DFT results

Formula, System, Method, Remark, "Electron-impact ionization rate coefficient (Maxwellian electrons, kT = 2 eV) [m³/s]", "Electron-impact ionization rate coefficient (Maxwellian electrons, kT = 3 eV) [m³/s]", "Electron-impact ionization rate coefficient (Maxwellian electrons, kT = 5 eV) [m³/s]", "Electron-impact ionization rate coefficient (Maxwellian electrons, kT = 10 eV) [m³/s]"
gaseous SiH(NMe2)3, name: tris(dimethylamino)silane (3DMAS), binary-encounter-Bethe (BEB) theory on Hartree-Fock orbitals with an ωB97M-V threshold, not checked against measurements, 7.8e-16, 5.3e-15, 3.3e-14, 1.7e-13